Computed values

Calculations on Tl4Ce3YS8 in R-3m with r2SCAN+rVV10 yield a magnetisation of 0.079 T. Calculations on AgAl(SO4)2 in C2/m with r2SCAN yield a mean electron mass of 0.63 electron masses. Calculations on Sc2TlP in R-3m with r2SCAN yield a wavelength (dip in reflectance) of 440 nm and a reflectance (dip in reflectance) of 43 %. With r2SCAN shifted to the HSE06 gap, we obtain for NiGaCr4S8 in F-43m a direct absorption at 589 nm of 21 per μm and an efficiency of an ideal solar cell 0.5 μm thick by direct absorption of 29.3 %. With r2SCAN+rVV10, we obtain for AgPdCl6 in C2/c an energy of formation of -0.58 eV per atom. Calculations on NaCuZrTe3 in Pnma with r2SCAN+rVV10 shifted to the HSE06 gap yield a refractive index at 589 nm (along a) of 3.49, a refractive index at 589 nm (along b) of 4.14 and a refractive index at 589 nm (along c) of 4.65. Calculations on 3R-lithium titanium disulfide with r2SCAN yield a mean spins with what they induce (Ti) of 0.98 μB. Calculations on GaPaCl5 in C2/c with r2SCAN+rVV10 yield an electrons per atom (filled shells, Ga 4s) of 2.0, a band centre from the valence band top (filled shells, Ga 4s) of -4.21 eV, an electrons per atom (filled shells, Ga 4p) of 0.7, an electrons per atom (filled shells, Pa 6d) of 2.0, an electrons per atom (filled shells, Pa 5f) of 1.8 and a band centre from the valence band top (filled shells, Pa 5f) of -1.52 eV. Calculations on Ac2MnSbS6 in P21/c with r2SCAN yield a sizes of spin moments (with spin-orbit coupling, Mn) of 4.02 μB and a net spin moment (with spin-orbit coupling) of 4.03 μB per formula unit. Calculations on MnPdIrO6 in P-31c with r2SCAN+U (remark: metallic, and in good metals electrons carry most of the heat) yield a bulk over shear modulus of 1.82, a longitudinal sound speed of 4.96 km/s, a transverse sound speed of 2.79 km/s, a mean sound speed of 3.11 km/s, a Debye temperature of 418 K and a minimum lattice thermal conductivity of 1.2 W/(m K). Calculations on YMgZnIn in F-43m with r2SCAN yield a mean Bader charge (Y) of 1.43 e, a mean Bader charge (Mg) of 1.52 e, a mean Bader charge (Zn) of -1.17 e and a mean Bader charge (In) of -1.77 e. With r2SCAN, we obtain for IrPtZn4Si2 in P-6m2 a resistivity times mean free path along worst axis of 134 ×10⁻¹⁶ Ω m². With HSE06, we obtain for Tl4Sc3US8 in R-3m a computed band gap of 0.21 eV. Calculations on AgMnAs2O7 in C2 with r2SCAN+U yield an elastic constant (C11) of 204 GPa, an elastic constant (C12) of 61.5 GPa, an elastic constant (C13) of 86.6 GPa, an elastic constant (C22) of 121 GPa, an elastic constant (C23) of 83.0 GPa and an elastic constant (C33) of 159 GPa. With r2SCAN, we obtain for BaLaIn2Sn2 in P-3m1 a bulk modulus of 42 GPa. Calculations on Sb2Te2S in R-3m with r2SCAN+rVV10 yield an electron density of states mass of 0.11 m_e, an effective density of conduction states at 300 K of 8.8e+17 per cm³, a distance to the next conduction band of 0.37 eV, a hole mass of 0.16 m_e, a hole density of states mass of 0.14 m_e and an effective density of valence states at 300 K of 1.3e+18 per cm³.